DFT results

According to HSE06 (partly with r2SCAN force constants) + T-matrix and Boltzmann transport, Mo_B in boron nitride (space group F-43m) (charge +1, 2 unpaired electrons, no free-carrier scattering) (remark: the same calculation in r2SCAN missed its lab check on dopants that give free carriers; the defect's scattering is probably a little low; leaves out scattering by the defect's spin or reorientation; from a small supercell, whose images affect the defect strongly) has a lattice thermal conductivity at 300 K for a defect concentration of 1 × 10¹⁷ cm⁻³ of 899 W/(m·K), a phononic thermal conductivity at 300 K with 1 × 10¹⁸ defects per cubic centimeter of 865 W/(m·K), a phonon contribution to the thermal conductivity at 300 K with 1 × 10¹⁹ defects per cm³ of 713 W/(m·K), a phononic thermal conductivity at 300 K with 1 × 10²⁰ defects per cubic centimeter of 335 W/(m·K) and a kL (300 K, defect conc. 1e21 cm⁻³) of 82.6 W/(m·K).
At the DFT (r2SCAN) level, Hg on Si's site in 4H-SiC (space group P63mc) (on the hexagonal site of Si, net spin 3 μB at charge +1 and 2 μB at charge 0) (remark: such energies were too low in their lab check) shows a vertical emission energy for radiative electron capture at charge state +1 of 2.09 eV, a vertical photoionization energy for electron emission from charge state 0 of 2.56 eV and a vertical absorption energy for exciting a valence band electron to the defect at charge +1 of 0.52 eV.
At the DD-r2SCAN level, the (V_Ge + F_i) complex in germanium (net spin 2 μB at charge -1 and 1 μB at charge -2) (remark: the spin is unsure) shows a double acceptor level (-/2-) above Ev of 0.52 eV and a double acceptor level (-/2-) below Ec of 0.18 eV.
At the ωB97M-V/SMD//B3LYP-D4 level, the aqueous cleavage of the Si-H bond of Si(SiH3)3-H (a cluster model of silicon) by HF2⁻ with NH4⁺ (3 further explicit waters, etchant at 1 mol/L, its parts already together, associative path) (remark: this method missed its lab check; the change with temperature is unreliable) shows a largest free energy barrier at 80 °C measured from the reactants or any preceding minimum of 98.1 kJ mol⁻¹ and a log10 of the Eyring rate constant per bond (s⁻¹) at 80 °C and 1 M preassociated etchant of -1.6.
At the ωB97M-V//ωB97X-D3(BJ) level, gaseous Mo(NtBu)Cl2 (name: (tert-butylimido)dichloromolybdenum) (remark: a ground state's spin is unsure) shows a ΔE_relax (anion, neutral geometry → anion geometry) of -0.07 eV.
At the DFT (PBEsol) level, the band of the bend of OH bonded to Si (mixed with the Si-O stretch of OH bonded to Si; motion of the slab's own bonds; the lower in wavenumber of 2 such; one mode per cell) at the reacting site before the step O-H* + SiMe3Cl → O-SiMe2Cl* + CH4 on a-SiO2 (4.1 OH/nm²) (1.5 nm² cell) (remark: such values missed their lab check in r2SCAN+rVV10; one small patch, and a learned potential made the glass; less sure, as it couples to atoms that were held) shows a vibrational frequency in the harmonic approximation of 812 1/cm.
According to transition-state theory on CCSD(T)//PBE0-D3(BJ), the gas-phase reaction Si3H8 + H2O → SiH2(SiH3)(OH) + SiH4 (remark: not checked against measurements; the barrier from the reactants' complex may be much higher) has a decadic logarithm of the rate per molecule (s⁻¹) at T = 200 °C with 100 Pa of the co-reactant of -16.4, a decadic logarithm of the rate per molecule (s⁻¹) at T = 300 °C with 100 Pa of the co-reactant of -13.0 and a decadic logarithm of the rate per molecule (s⁻¹) at T = 400 °C with 100 Pa of the co-reactant of -10.6.
According to scalar-relativistic PBE0, a free pair of neutral cobalt and zinc atoms (lowest electronic state found, relative to the separate atoms) (remark: not checked against measurements) has a pair potential V(r) at r = 0.6 Å of 664.5 eV, a pair potential V(r) at r = 0.7 Å of 389.6 eV, a pair potential V(r) at r = 0.8 Å of 238.1 eV, a pair potential V(r) at r = 0.9 Å of 145.2 eV, a pair potential V(r) at r = 1 Å of 89.08 eV and a pair potential V(r) at r = 1.1 Å of 55.61 eV.
At the PBE0-D3(BJ)//ωB97X-D3(BJ) level, the gas-phase ion-pair formation e⁻ + W(iPr)Cl5 → W(iPr)Cl4⁺ + Cl⁻ + e⁻ (remark: not checked against measurements; a ground state's spin is unsure) shows a minimum energy thermochemically required for the reaction at 0 K of 6.33 eV.
According to hybrid DFT (HSE06), Ta_Ga in gallium nitride (remark: a further charge may be stable) has a maximum stable charge state, q_max of 2 e and a lowest stable charge state q of 0.00 e.
According to PBEsol on rescaled r2SCAN geometries, a free-standing 0.47 nm diameter [110] nanowire of MoSi2 (space group I4/mmm) (6 atoms per repeat, as Mo2Si4, 300 K, current along the wire) (remark: not checked against measurements; partly reconstructed from the ideal cut; functionals differ widely on its moments; its moments gain little, and may vanish with more k-points; very sensitive to the Fermi level) has a ballistic Landauer conductance of 1.31 G₀, a ballistic conductance per unit area of 0.575 ×10¹⁵ S/m², a ballistic conductance per unit area relative to bulk of 4.73 and a σ/σ_bulk (same constant τ) of 3.22.
According to HSE06-D3(BJ)//r2SCAN+rVV10, the reaction O-H* + Hf(NMe2)4 → O-Hf(NMe2)3* + HNMe2 (first ligand exchange) on hydroxylated MgO(111) with a bridging OH surface density of 13.1 per nm² (0.91 nm² cell) (remark: not checked against measurements) has an adsorption energy prior to reaction, negative for binding of -1.33 eV, a reaction energy ΔE, separated reactants → separated products of -2.30 eV, a reaction energy from separated reactants to separated products, best site found of -2.36 eV and a ΔE_rxn from the separated reactants to the adsorbed products, prior to desorption of -2.22 eV.